DFT results

When the (101) surface of Nb2Si [I4/mcm] (9.8 Å film) is calculated with r2SCAN meta-GGA, the work function φ is 3.8 eV.

When Zn substituting for Ga (site 2 of 4) in Ga3PSb2 [Pmm2] (1 in 12) is calculated with BEEF-vdW, the theoretical E_gap (HOMO-LUMO) is 0.000 eV.

We ran r2SCAN+rVV10 on BaFeO6I [P312] (remark: not the ground state) and found that its cell volume per atom is 15 Å³ per atom.

We ran HSE06 hybrid DFT on the Nb_{Ta} defect in zirconium tantalum tungsten carbide Zr2TaWC4 [P2/m] (1 in 4) and found that its electronic DOS in a window of about ±0.4 eV centered on the Fermi energy is 0.247 states/eV per atom.

We ran SCAN+rVV10 on the niobium tungsten sulfide NbW3S8 [R-3m] (remark: doubtful: it includes the strain energy of another functional's geometry) and found that its ΔE_f is -0.7 eV/atom.

We ran GGA-PBEsol on the (010) Gd2OS2 surface [P21/c] (10.4 Å film) and found that its mean nearest-neighbour distance is 2.399 Å, its extent of the slab's atomic coordinates along the surface normal is 9.813 Å and its shortest interatomic contact is 2.144 Å.

We ran r2SCAN meta-GGA on LaHfP2 [R-3m] and found that its length of lattice vector a is 3.918 Å and its unit cell dimension c is 19.82 Å.

When the (100) facet of Sc2Pd3Au4 intermetallic [C2/m] (8.6 Å film) is calculated with GGA-PBEsol, the electronic DOS in a window of about ±0.2 eV centered on the Fermi energy is 0.596 states/eV per atom.

We ran HSE06 hybrid DFT on Ta substituting for Y in ThSi2-type YSi2 [I41/amd] (1 in 10) and found that its electronic DOS in a window of about ±0.4 eV centered on the Fermi energy is 0.350 states/eV per atom.

When the In_{Au}⁰ defect in barium gold indium germanide BaAuIn2Ge [I4mm] (25-atom cell) is calculated with HSE06 hybrid DFT, the electronic DOS in a window of about ±0.4 eV centered on the Fermi energy is 0.261 states/eV per atom.

When the thallium gallium selenide TlGaSe2 [I4/mcm] is calculated with GW (G₀W₀@PBE), the theoretical minimum vertical band gap is 1.068 eV.

We ran GGA-PBEsol on CaZn intermetallic [R-3m] and found that its cell volume per atom is 28 Å³ per atom.

When the (10-10) surface of SrCa2MgAu4 [R-3m] (7.2 Å film) is calculated with r2SCAN meta-GGA, the mean nearest-neighbour distance is 2.886 Å, the extent of the slab's atomic coordinates along the surface normal is 6.784 Å and the shortest interatomic contact is 2.686 Å.

We ran r2SCAN meta-GGA on the (010) surface of Pb3SeTe2 [Pmmn] (9.5 Å film) and found that its VBM depth below vacuum is 4.7 eV.

We ran OFR2 on the Hf_{Sr} defect (14-fold site) in Sr5Al6 intermetallic [P-6m2] (1 in 20) and found that its electronic DOS in a window of about ±0.4 eV centered on the Fermi energy is 0.555 states/eV per atom.

We ran GGA-PBEsol on Ni7LiCu4 intermetallic [Pmm2] and found that its ΔE_f is 0.0 eV/atom.

We ran GGA-PBEsol on the Ag_{Hg} defect in ThHg3 intermetallic [P63/mmc] (1 in 18) and found that its electronic DOS in a window of about ±0.4 eV centered on the Fermi energy is 0.618 states/eV per atom.

When ordered Hf0.6Zr0.4C [I4/mmm] is calculated with HSE06 hybrid DFT, the theoretical E_gap is 0.0 eV.

We ran HSE06 hybrid DFT on the osmium ruthenium iron phosphide OsRuFe2P4 [Pm] and found that its theoretical E_gap is 0.0 eV.

We ran HISS on the (110) facet of Y3PdCu2 intermetallic [P4/mmm] (4.9 Å film) and found that its work function φ is 3.0 eV.

We ran HSE06 hybrid DFT on Ag4Al2Ga [Pm] and found that its theoretical E_gap is 0.0 eV.

We ran HSE06 hybrid DFT on the P_{S} defect in cesium gold sulfide CsAu3S2 [P-3m1] (1 in 12) and found that its energy of substitution is 1.5 eV.

We ran r2SCAN+D3(BJ) on a two-dimensional crystal of HfZr2Se3Te3 [Cm] (2 layers) and found that its electronic DOS in a window of about ±0.2 eV centered on the Fermi energy is 0.157 states/eV per atom.

When ErBi2O4I [P4/mmm] is calculated with r2SCAN meta-GGA, the maximum atom-resolved spin moment is 2.946 μ_B.